Calculated properties

Li2AuAgCd4 [R3m, #160] was studied in GGA-PBE, where its volume equals 18.8 Å³/atom.
When CsCuCl3 (hexagonal, P6122) at ambient pressure is measured, the ordered moment is 0.58 μB (for Cu, 4.2 K). high-temperature hexagonal CsCuCl3 (under an applied pressure of 2 GPa) was studied in GGA-PBE, where its density of states within about 0.2 eV of the Fermi level equals 0.725 states/eV per atom, its spin polarisation near the Fermi level equals -94.79 % and its largest spin moment on one atom equals 0.526 μB.
In2Al3P2As3 [R3m] was studied in GGA-PBEsol, where its lattice constant a equals 4.071 Å, its lattice constant c equals 49.87 Å, its density equals 4.157 g/cm³, its mean distance to the nearest neighbour equals 2.439 Å, its shortest distance from Al to its first shell of neighbours equals 2.357 Å and its longest distance from Al to its first shell of neighbours equals 2.479 Å.
Within GGA-PBE, Y3InGa3AlN8 [Pm, #6] is found to have a shortest distance from In to its first shell of neighbours of 2.135 Å and a longest distance from In to its first shell of neighbours of 2.193 Å.
As measured, unstrained KTaO3 (Pm-3m) has an electronic permittivity of 4.592. As measured, unstrained KTaO3 (cubic perovskite, Pm-3m) has a refractive index of 2.24 (single crystal, paraelectric phase). cubic KTaO3 ((001)-plane biaxial strain: -0.8%) was studied in GGA-PBEsol, where its lowest optical phonon at the zone centre (negative if imaginary) equals -44.94 cm⁻¹, its mean electronic relative permittivity equals 5.525, its long-wavelength refractive index (mean over directions) equals 2.351 and its birefringence (extraordinary less ordinary index) equals 0.009.
InAl3O6 [R-3, #148] was studied in r²SCAN, where its elastic Debye temperature equals 748.0 K.
An isolated sheet of BiSbSTe2 was studied in revPBE, where its ionization potential equals 5.18 eV.
Within EAM (force field), Ni2Al3 [P-3m1, #164] (with the lattice vectors of Pt2Al3) (remark: without LO-TO splitting) is found to have a highest zone-center phonon of 309 cm-1.
HfTi3O8 [P2] (+2.25% biaxial strain in the (001) plane) was studied in GGA-PBE, where its energy relative to the unstrained cell equals 9.828 meV/atom and its mean in-plane stress, positive in tension equals 6.404 GPa.
When MoC (phase not stated) is measured, the formation enthalpy is -2 kcal/mol, or -0.0434 eV/atom (298 K). MoC [P63/mmc] was studied in GGA-PBEsol, where its formation energy equals -0.07 eV/atom.
Ag2NiSn [Fm-3m] (at 3 GPa) was studied in GGA-PBEsol, where its density of states within about 0.2 eV of the Fermi level equals 0.478 states/eV per atom and its mean Fermi velocity equals 6.814 10⁵ m/s.
Within rVV10, GeCr2SiS6 [R3] (remark: not the ground state) is found to have a density of 3.366 g/cm³, a mean distance to the nearest neighbour of 2.272 Å, a lattice constant a of 6.050 Å, a lattice constant c of 18.54 Å and a mean distance from the S site to its 3 nearest neighbours of 2.390 Å.
tausonite (SrTiO3) was studied in PBE+U (remark: doubtful), where its hole mass (harmonic mean over directions) equals 1.167 m_e.
Ni4Pt2Si3 [Amm2] (+1% uniaxial strain along [010]) was studied in GGA-PBE, where its density of states within about 0.2 eV of the Fermi level equals 0.248 states/eV per atom, its energy relative to the unstrained cell equals 0.495 meV/atom and its uniaxial stress, positive in tension equals 1.285 GPa.
Within MACE-MPA-0 (machine-learned potential), an isolated sheet of TiOCl (in-plane εxx = εyy = -1.2%) is found to have an energy relative to the unstrained cell of 2.373 meV/atom and a mean in-plane stress, positive in tension of -1.464 N/m.
BaBrI [F-43m] (on the lattice of BaClI) was studied in GGA-PBEsol, where its lowest optical phonon at the zone centre (negative if imaginary) equals 90.72 cm⁻¹.
Within r²SCAN, Au2In6Sn [P-3m1, #164] (remark: doubtful) is found to have a density of states within about 0.4 eV of the Fermi level of 0.309 states/eV per atom.
NaLiNbS2 [P3m1, #156] was studied in vdW-DF-cx, where its computed band gap equals 0.00 eV.
Measurements on ZnSe0.5Te0.5 (alloy, F-43m) find a band gap of 2.12 eV. Zn2SeTe [P-4m2, #115] was studied in GW (G₀W₀@PBE), where its computed band gap equals 1.65 eV.
An isolated sheet of C (uniaxial ε = +3% along the shortest lattice translation) was studied in LDA, where its energy relative to the unstrained cell equals 24.20 meV/atom and its uniaxial stress, positive in tension equals 9.791 N/m.
Within LDA, WCrGe2Si2 [Amm2, #38] ((100)-plane biaxial strain: -1%) is found to have an energy relative to the unstrained cell of 4.183 meV/atom and a mean in-plane stress, positive in tension of -5.320 GPa.
Within GGA-PBE, WMn3O8 [C2/m] is found to have a spin polarisation near the Fermi level of 40.38 % and a largest spin moment on one atom of 3.216 μB.
BiVO4 [P4/nbm] was studied in HSE, where its computed smallest direct gap equals 2.351 eV.
HfNb2CN2 [P-3m1, #164] was studied in MACE-MPA-0 (machine-learned potential), where its bulk modulus equals 268 GPa.